Task: estimate the PET-MAD-S 1.6 (machine-learned potential) result for the (010) surface of TlTaSe3 (space group Pnma) (3.6 Å film).
Answer: surface energy σ 0.19 J/m²

Task: estimate the HSE06 result for the (110) surface of Mg3HfAu4 (space group P4/mmm) (11.4 Å film) (remark: doubtful: it includes the strain energy of another functional's geometry).
Answer: surface energy σ 1.08 J/m²

Q: What does SevenNet-l3i5 (machine-learned potential) give for CsMnBr3 (10-10) (space group P63/mmc, no. 194) (13.1 Å slab) (remark: not the ground state)?
A: The surface energy σ is 0.04 J/m².

Q: What does LDA give for Pd7CuP2 (100) (space group I4/mmm, no. 139) (5.8 Å slab) (remark: doubtful: it includes the strain energy of another functional's geometry)?
A: The surface energy σ is 1.70 J/m².

Task: estimate the r2SCAN+rVV10 result for Ag2CdSiS2Se2 (110) (space group Fmm2, no. 42) (14.1 Å slab).
Answer: surface energy σ 0.77 J/m²

Q: What does PBEsol give for MgRuCoSi (110) (space group F-43m, no. 216) (6.2 Å slab)?
A: The surface energy σ is 1.92 J/m².

Q: What does PBEsol give for V3W2Mo3 (010) (space group Immm, no. 71) (6.5 Å slab)?
A: The surface energy σ is 3.31 J/m².

Q: What does vdW-DF2 give for Na2ThAg2Se4 (001) (space group C2/m, no. 12) (6.9 Å slab) (remark: doubtful: it includes the strain energy of another functional's geometry)?
A: The surface energy σ is 0.28 J/m².

Task: estimate the PET-OMat-S (machine-learned potential) result for Ag2Cu4Al (11-20) (space group R3m, no. 160) (6.8 Å slab).
Answer: surface energy σ 1.09 J/m²

Q: What does r²SCAN give for Pt5Al (110) (space group P4/mmm, no. 123) (3.9 Å slab)?
A: The surface energy σ is 1.96 J/m².

Q: What does PBEsol give for the (010) surface of HgSbTeI (space group Cm) (6.4 Å film)?
A: The surface energy σ is 0.39 J/m².

Task: estimate the LDA result for the (100) surface of Y2ScGe2 (space group P4/mbm) (7.3 Å film) (remark: doubtful: it includes the strain energy of another functional's geometry).
Answer: surface energy σ 1.74 J/m²

Task: estimate the PET-MAD-S 1.6 (machine-learned potential) result for Cs2Po5 (001) (space group C2/m, no. 12) (10.6 Å slab).
Answer: surface energy σ 0.19 J/m²

Task: estimate the rMS-RPBEl result for WP4 (001) (space group C2/c, no. 15) (5.4 Å slab) (remark: doubtful: it includes the strain energy of another functional's geometry).
Answer: surface energy σ 0.99 J/m²

Task: estimate the PBEsol result for ScCuB (100) (space group Cmcm, no. 63) (6.8 Å slab).
Answer: surface energy σ 2.38 J/m²

Q: What does PBEsol give for Ga4AlP3As2 (11-20) (space group R3m, no. 160) (7.8 Å slab)?
A: The surface energy σ is 0.80 J/m².

Task: estimate the HSE06 result for Ti3WRu2 (110) (space group P4/mmm, no. 123) (4.3 Å slab) (remark: doubtful: it includes the strain energy of another functional's geometry).
Answer: surface energy σ 2.66 J/m²

Task: estimate the HSE06 result for TaCo (010) (space group Cmcm, no. 63) (8.3 Å slab) (remark: doubtful: it includes the strain energy of another functional's geometry).
Answer: surface energy σ 2.96 J/m²

Q: What does r2SCAN+rVV10 give for ZrTa2C3 (001) (space group I4/mmm, no. 139) (13.5 Å slab) (remark: doubtful: it includes the strain energy of another functional's geometry)?
A: The surface energy σ is 2.05 J/m².

Task: estimate the MEAM (force field) result for Pt2Ni3 (101) (space group I4/mmm, no. 139) (10.6 Å slab).
Answer: surface energy σ 1.79 J/m²

Task: estimate the optPBE-vdW result for CaScNi2Al4 (010) (space group Amm2, no. 38) (10.0 Å slab) (remark: doubtful: it includes the strain energy of another functional's geometry).
Answer: surface energy σ 1.51 J/m²

Task: estimate the MS1 result for Rh2CoSn (100) (space group I4/mmm, no. 139) (4.0 Å slab) (remark: doubtful: it includes the strain energy of another functional's geometry).
Answer: surface energy σ 1.86 J/m²

Q: What does PBEsol give for Li2PbGeSe4 (100) (space group I-42m, no. 121) (10.3 Å slab)?
A: The surface energy σ is 0.34 J/m².

Q: What does HSE06 give for FeCo5Al4 (110) (space group P4/mmm, no. 123) (4.0 Å slab) (remark: doubtful: it includes the strain energy of another functional's geometry)?
A: The surface energy σ is 1.95 J/m².

Task: estimate the r2SCAN+SOC result for Sc2Sb (101) (space group P4/nmm, no. 129) (7.3 Å slab) (remark: doubtful: it includes the strain energy of another functional's geometry).
Answer: surface energy σ 1.49 J/m²

Task: estimate the PBEsol result for CaLaNiCu (010) (space group Amm2, no. 38) (5.9 Å slab).
Answer: surface energy σ 1.07 J/m²

Task: estimate the PBEsol result for monoclinic ZrO2 (110) (7.3 Å slab).
Answer: surface energy σ 1.31 J/m²
In the lab, ZrO2 (monoclinic, P21/c) shows a mean surface energy of 2.9 J/m² (surface enthalpy, hydrated surface, averaged over facets, calorimetry on nanoparticles).

Q: What does PBEsol+D3 give for CsAgS3 (110) (space group C2/c, no. 15) (10.3 Å slab) (remark: doubtful: it includes the strain energy of another functional's geometry)?
A: The surface energy σ is 0.36 J/m².

Task: estimate the HSE06 result for TaO (110) (space group Pm-3m, no. 221) (9.9 Å slab) (remark: doubtful: it includes the strain energy of another functional's geometry).
Answer: surface energy σ 2.95 J/m²

Task: estimate the HSE06 result for RhPd8 (110) (space group I4/mmm, no. 139) (5.8 Å slab) (remark: doubtful: it includes the strain energy of another functional's geometry).
Answer: surface energy σ 1.43 J/m²

Q: What does PET-OMat-S (machine-learned potential) give for Y2Rh2Zn (100) (space group C2/c, no. 15) (9.5 Å slab)?
A: The surface energy σ is 1.18 J/m².

Task: estimate the r²SCAN result for Ta2Fe3Co (10-10) (space group P63/mmc, no. 194) (12.2 Å slab).
Answer: surface energy σ 2.79 J/m²